Simulation summary

MACE-MPA-0 (machine-learned potential) predicts that D022 TaPt3 in I4/mmm (on the lattice of VPt3) has a lowest zone-center optical phonon frequency (negative if imaginary) of 116.8 cm^-1.

r2SCAN predicts that ordered GaP$_{0.2}$Sb$_{0.8}$ in R3m (remark: without LO-TO splitting) has an ω$_{max}$(Γ) of 345 cm^-1.

TPSS predicts that CsAlTe$_2$ in I4/mcm has a cell volume per atom of 38.2 Å3/atom.

OFR2 predicts that Bi3Tl3Se2STe3 in Cm has a heat of formation of -0.40 eV per atom.

LDA predicts that IrBiSe in P213 has a calculated E$_{gap}$ of 0.57 eV.

revPBE0 predicts that half-Heusler TiPtGe (+2% strain along the [111] axis, no transverse cell relaxation) has a calculated lowest direct bandgap of 3.156 eV.

HSE06 gives Nb2WMo in C2/m a calculated E$_{gap}$ of 0.00 eV.

HSE06 predicts that AgZrSe$_2$ in P$\bar{3}$m1 has a density of electronic states g(E) within roughly 0.2 eV on either side of the Fermi level of 0.361 states/eV per atom, an average v$_F$ of 5.844 10⁵ m/s, a shear modulus (VRH average) of 24.12 GPa, an isotropic Young's modulus in the Voigt–Reuss–Hill (VRH) scheme of 65.30 GPa, a C11 of 120.0 GPa and a C12 of 51.07 GPa.

HSE06 gives BaTeWO$_6$ in P3 a calculated lowest direct bandgap of 4.292 eV.

Experimentally, unstrained Ag2ZnSiS4 (Pc) has an optical gap of 3.28 eV. LDA predicts that Ag2ZnSiS4 in Pmn21 (-1% biaxial strain in the (001) plane) has a calculated lowest direct bandgap of 1.188 eV.

r2SCAN gives gamma′-TaCo$_3$ a density of electronic states g(E) within roughly 0.4 eV on either side of the Fermi level of 0.802 states/eV per atom and a highest phonon frequency at q = 0 for the cell used in the calculation of 293.9 cm^-1.

HSE06 gives AgMn$_2$GaSe$_4$ in I$\bar{4}$2m (remark: not the ground state) a net spin moment of 1.25 μB per atom.

PET-OMAD-S (machine-learned potential) predicts that MoRh$_2$Zn in I4/mmm has a cell volume per atom of 13.8 Å3/atom.

HSE06 gives Sc$_3$PtZn$_2$ in P$\bar{3}$m1 a density of electronic states g(E) within roughly 0.2 eV on either side of the Fermi level of 0.497 states/eV per atom.

Experimentally, unstrained SiC (cubic, F-43m) has a smallest direct gap of 6.0 eV (300 K). rSCAN predicts that 2H-SiC in P63mc (+1.2% uniaxial strain along [1-100]) has a calculated lowest direct bandgap of 4.402 eV.

optB88-vdW gives Sr$_4$As$_2$N in I4/mmm (remark: doubtful: it includes the strain energy of another functional's geometry) a heat of formation of -1.07 eV per atom.